- reaction H2* → 2 H* on Ru(0001) precovered with 2.0 tmm per nm², 1.02 nm² cell, tmm: trimethylenemethane: harmonic transition-state theory on RPBE//rev-vdW-DF2 log10 of the backward rate constant in s⁻¹ (300 °C, per site at unit coverages) 7.6, log10 of the reaction probability per collision from the gas (300 °C, if the layer doesn't block it) -0.1
- the reaction MoO2Br* → MoO2* + Br* on Si-terminated tetragonal MoSi2(112): harmonic transition-state theory on optB88-vdW//rev-vdW-DF2 (remark: the same calculation in rev-vdW-DF2 missed its lab check on barriers) log10 of the backward rate constant in s⁻¹ (300 °C, per site at unit coverages) 8.9
- AlHF* → AlF* + H* on Mo(110): harmonic transition-state theory on optB88-vdW//rev-vdW-DF2 (remark: the same calculation in rev-vdW-DF2 missed its lab check on barriers) log10 of the backward rate constant in s⁻¹ (300 °C, per site at unit coverages) 10.5
- the reaction WOF2* → WF2* + O* on Si-terminated tetragonal WSi2(112): harmonic transition-state theory on optB88-vdW//rev-vdW-DF2 (remark: the same calculation in rev-vdW-DF2 missed its lab check on barriers; the surface itself rearranges) log10 of the backward rate constant in s⁻¹ (300 °C, per site at unit coverages) 4.9
- the reaction Si3H8* → SiH3SiH2SiH2* + H* on Si-terminated C49-TiSi2(021) (axes a < c < b): harmonic transition-state theory on rev-vdW-DF2 (remark: this method missed its lab check on barriers; the barrier may be too low, as DFT didn't follow the whole path) log10 of the backward rate constant in s⁻¹ (300 °C, per site at unit coverages) 5.7, log10 of the reaction probability per collision from the gas (300 °C) 0.0
- reaction Al(N(CH3)2)(acac)* → Al(N(CH3)2)* + acac* on Al-terminated θ-CuAl2(001), acac: acetylacetonate: harmonic transition-state theory on RPBE//rev-vdW-DF2 (remark: the surface itself rearranges; DFT didn't follow the whole path) log10 of the backward rate constant in s⁻¹ (300 °C, per site at unit coverages) 5.4
- surface reaction TiBr$_{4}$* + AlI$_{3}$* → AlBrI$_{3}$* + TiBr$_{3}$* on the Al-terminated γ-TiAl(110) surface: harmonic transition-state theory on r2SCAN+rVV10//rev-vdW-DF2 (remark: the same calculation in rev-vdW-DF2 missed its lab check on barriers; the energy of spin polarization is rev-vdW-DF2's; no saddle, as the path falls straight to the products; the slab's lower magnetic state isn't used; a reactant or product has no intact minimum) log10 of the backward rate constant in s⁻¹ (300 °C, per site at unit coverages) 3.7
- reaction Al(CH3CH(CH3)O)(C2H5)2* → Al(CH3CH(CH3)O)(C2H5)* + C2H5* on Al-terminated Al3Ti(110): harmonic transition-state theory on rev-vdW-DF2 (remark: this method missed its lab check on barriers; no saddle, as the path falls straight to the products; a reactant or product has no intact minimum) log10 of the backward rate constant in s⁻¹ (300 °C, per site at unit coverages) 10.3
- CH$_{3}$NCH$_{2}$* → CH$_{2}$NCH$_{2}$* + H* on the Mo/N-terminated β-Mo$_{2}$N(001) surface: harmonic transition-state theory on RPBE//rev-vdW-DF2 (remark: the program warned about an electronic state) log10 of the backward rate constant in s⁻¹ (300 °C, per site at unit coverages) 6.3
- *Ir(CH$_{2}$CHCH$_{2}$)(CO)$_{3}$ + *H → *Ir(CO)$_{3}$ + *CH$_{3}$CHCH$_{2}$ on Ir(111): harmonic transition-state theory on rev-vdW-DF2 (remark: this method missed its lab check on barriers; the saddle is only one stage's, and another may be higher; a lower path, on which other bonds change too, may exist; the barrier may be far too high, as the path may not begin at the reactant's lowest pose; DFT didn't follow the whole path) log10 of the backward rate constant in s⁻¹ (300 °C, per site at unit coverages) -2.9
- AlHF* → AlF* + H* on Rh(111): harmonic transition-state theory on optB88-vdW//rev-vdW-DF2 (remark: the same calculation in rev-vdW-DF2 missed its lab check on barriers) log10 of the backward rate constant in s⁻¹ (300 °C, per site at unit coverages) 12.7